C17H14N4OS [P-1] | r²SCAN+rVV10 | C 2p orbital occupancy per atom 2.7 | VBM-referenced center of mass of the occupied C 2p partial DOS -5.21 eV | H 1s orbital occupancy per atom 0.7 | VBM-referenced center of mass of the occupied H 1s partial DOS -5.92 eV | O 2p orbital occupancy per atom 4.6 | VBM-referenced center of mass of the occupied O 2p partial DOS -3.21 eV
Al2Rh2CoFeTi2 [P-4m2] | r2SCAN | Rh 4d orbital occupancy per atom 8.3 | centre of gravity of the occupied Rh 4d states with respect to the Fermi energy -3.72 eV | Al 3p orbital occupancy per atom 2.5 | centre of gravity of the occupied Al 3p states with respect to the Fermi energy -3.68 eV
ThRbCsCl6 [P-31c] | r²SCAN+rVV10 | Cs 5p orbital occupancy per atom 6.0 | VBM-referenced center of mass of the occupied Cs 5p partial DOS -5.62 eV | Rb 4p orbital occupancy per atom 6.0 | VBM-referenced center of mass of the occupied Rb 4p partial DOS -8.20 eV | Th 6d orbital occupancy per atom 2.0 | Th 5f orbital occupancy per atom 0.6
Zn6Ru2Ge [C2/m] | r2SCAN | Ge 4p orbital occupancy per atom 3.1 | centre of gravity of the occupied Ge 4p states with respect to the Fermi energy -4.84 eV
Sr4SbAsBr2 [P2/m] | r²SCAN+rVV10 | Sb 5s orbital occupancy per atom 1.7 | VBM-referenced center of mass of the occupied Sb 5s partial DOS -7.78 eV | Sb 5p orbital occupancy per atom 5.0 | VBM-referenced center of mass of the occupied Sb 5p partial DOS -0.81 eV | As 4s orbital occupancy per atom 1.8 | VBM-referenced center of mass of the occupied As 4s partial DOS -9.07 eV
Cu2SrO3 [Cmmm] | r2SCAN | Cu 3d orbital occupancy per atom 9.2 | VBM-referenced center of mass of the occupied Cu 3d partial DOS -2.67 eV | O 2p orbital occupancy per atom 5.2 | VBM-referenced center of mass of the occupied O 2p partial DOS -3.33 eV
Ga4AuPdY2 [Amm2] | r2SCAN | Ga 4s orbital occupancy per atom 1.1 | centre of gravity of the occupied Ga 4s states with respect to the Fermi energy -6.92 eV | Ga 4p orbital occupancy per atom 2.3 | centre of gravity of the occupied Ga 4p states with respect to the Fermi energy -3.21 eV
RaSr4Se5 [C2/m] | r²SCAN+rVV10 | Se 4p orbital occupancy per atom 5.5 | VBM-referenced center of mass of the occupied Se 4p partial DOS -1.07 eV
Al2MgO4 [Cmcm] | r2SCAN | Al 3p orbital occupancy per atom 0.7 | VBM-referenced center of mass of the occupied Al 3p partial DOS -4.21 eV | O 2p orbital occupancy per atom 5.3 | VBM-referenced center of mass of the occupied O 2p partial DOS -2.74 eV
BaYCo2O5 [P1] | r²SCAN+U | O 2p orbital occupancy per atom 5.1 | centre of gravity of the occupied O 2p states with respect to the Fermi energy -3.45 eV
TlInCr2O8 [P-3m1] | r2SCAN | In 5p orbital occupancy per atom 0.6 | VBM-referenced center of mass of the occupied In 5p partial DOS -3.90 eV | Cr 3d orbital occupancy per atom 3.9 | VBM-referenced center of mass of the occupied Cr 3d partial DOS -3.51 eV | O 2p orbital occupancy per atom 4.7 | VBM-referenced center of mass of the occupied O 2p partial DOS -1.96 eV
Sc4AsPS2 [P2/m] | r2SCAN | Sc 3d orbital occupancy per atom 1.9 | centre of gravity of the occupied Sc 3d states with respect to the Fermi energy -3.48 eV | As 4s orbital occupancy per atom 1.6 | centre of gravity of the occupied As 4s states with respect to the Fermi energy -11.65 eV | As 4p orbital occupancy per atom 4.1 | centre of gravity of the occupied As 4p states with respect to the Fermi energy -3.42 eV
Rh2CuSi [Fm-3m] | r2SCAN | Rh 4d orbital occupancy per atom 8.5 | centre of gravity of the occupied Rh 4d states with respect to the Fermi energy -3.00 eV | Cu 3d orbital occupancy per atom 9.7 | centre of gravity of the occupied Cu 3d states with respect to the Fermi energy -2.61 eV | Si 3p orbital occupancy per atom 2.7 | centre of gravity of the occupied Si 3p states with respect to the Fermi energy -4.85 eV
Ho7Au2Te2 [C2/m] | r2SCAN | Te 5p orbital occupancy per atom 4.5 | centre of gravity of the occupied Te 5p states with respect to the Fermi energy -4.27 eV
Mn10ZnN8 [C2/m] | r2SCAN | Zn 3d orbital occupancy per atom 9.9 | centre of gravity of the occupied Zn 3d states with respect to the Fermi energy -7.91 eV | Mn 3d orbital occupancy per atom 5.3 | centre of gravity of the occupied Mn 3d states with respect to the Fermi energy -3.71 eV | N 2p orbital occupancy per atom 4.4 | centre of gravity of the occupied N 2p states with respect to the Fermi energy -5.36 eV
RbU(PO4)2 [P-3m1] | r²SCAN+U | Rb 4p orbital occupancy per atom 6.0 | VBM-referenced center of mass of the occupied Rb 4p partial DOS -8.17 eV | U 6d orbital occupancy per atom 1.6 | VBM-referenced center of mass of the occupied U 6d partial DOS -4.43 eV | U 5f orbital occupancy per atom 2.5 | VBM-referenced center of mass of the occupied U 5f partial DOS -1.54 eV
Y4Ru7Ge6 [Im-3m] | r2SCAN | Ge 4p orbital occupancy per atom 2.8 | centre of gravity of the occupied Ge 4p states with respect to the Fermi energy -2.96 eV
C14H10O4Sn [P-1] | r²SCAN+rVV10 | C 2p orbital occupancy per atom 2.8 | VBM-referenced center of mass of the occupied C 2p partial DOS -5.46 eV | O 2p orbital occupancy per atom 4.7 | VBM-referenced center of mass of the occupied O 2p partial DOS -4.04 eV
SnPt4Rh4 [I4/mmm] | r2SCAN | Sn 5p orbital occupancy per atom 2.6 | centre of gravity of the occupied Sn 5p states with respect to the Fermi energy -4.85 eV
CePbBa2O6 [P21/c] | r2SCAN | Ba 5p orbital occupancy per atom 5.9 | VBM-referenced center of mass of the occupied Ba 5p partial DOS -10.70 eV | Pb 6s orbital occupancy per atom 1.0 | VBM-referenced center of mass of the occupied Pb 6s partial DOS -6.41 eV | Pb 6p orbital occupancy per atom 0.9 | VBM-referenced center of mass of the occupied Pb 6p partial DOS -2.96 eV
Au7Ge [Fm-3m] | r2SCAN | Au 5d orbital occupancy per atom 9.7 | centre of gravity of the occupied Au 5d states with respect to the Fermi energy -4.44 eV | Ge 4s orbital occupancy per atom 1.8 | centre of gravity of the occupied Ge 4s states with respect to the Fermi energy -8.16 eV | Ge 4p orbital occupancy per atom 2.8 | centre of gravity of the occupied Ge 4p states with respect to the Fermi energy -4.21 eV
Y4Ga6Al7 [Im-3m] | r2SCAN | Al 3p orbital occupancy per atom 2.0 | centre of gravity of the occupied Al 3p states with respect to the Fermi energy -3.79 eV
Yb2CoS2O14Te2 [P-1] | r²SCAN+U | O 2p orbital occupancy per atom 4.9 | VBM-referenced center of mass of the occupied O 2p partial DOS -3.40 eV
LaRhC2 [P41] | r2SCAN | C 2p orbital occupancy per atom 3.1 | centre of gravity of the occupied C 2p states with respect to the Fermi energy -5.09 eV